| formula | symmetry | method | result |
|---|---|---|---|
| LiSr₄Si₄N₈F | P4nc, #104 | r2SCAN meta-GGA | single-crystal elastic constant C11 244 GPa; single-crystal elastic constant C12 67.2 GPa; single-crystal elastic constant C13 60.5 GPa; single-crystal elastic constant C33 334 GPa; single-crystal elastic constant C44 76.0 GPa; single-crystal elastic constant C66 87.9 GPa |
| Cu₂HgGeSeS₃ | Cm, #8 | r2SCAN meta-GGA | rms vibrational amplitude of Cu in the a direction at 298 K 0.126 angstrom; Cu rms displacement from equilibrium along b, ⟨u_b²⟩^(1/2), at 298 K 0.134 angstrom; square root of the c-axis mean-square displacement (MSD) of Cu at 298 K 0.133 angstrom; rms vibrational amplitude of Hg in the a direction at 298 K 0.133 angstrom; Hg rms displacement from equilibrium along b, ⟨u_b²⟩^(1/2), at 298 K 0.150 angstrom; square root of the c-axis mean-square displacement (MSD) of Hg at 298 K 0.145 angstrom |